Computed values

crystal & case & theory & remark & result \\
\hline
reaction Ru(Me-amd)(CO)* → Ru(CO)* + Me-amd* on Ru(10-15) & Me-amd: N,N'-dimethylacetamidinate & harmonic transition-state theory on RPBE//rev-vdW-DF2 & - & log10 of the forward rate constant in s⁻¹ (200 °C) 6.9; log10 of the forward rate constant in s⁻¹ (300 °C) 8.0; log10 of the forward rate constant in s⁻¹ (400 °C) 8.8; log10 of the backward rate constant in s⁻¹ (300 °C, per site at unit coverages) 4.5 \\
tin on the indium site with added hydrogen near the interface of a-HfO$_{2}$ on a-In$_{3}$GaZn$_{2}$O$_{8}$ & 1.5 Å deep in a-In$_{3}$GaZn$_{2}$O$_{8}$, measured from interface 1 & HSE06 & one site in one model & net spin moment (charge state +1) 1 μB; largest Hirshfeld spin of one atom, on Sn (charge state +1) 0.38 μB \\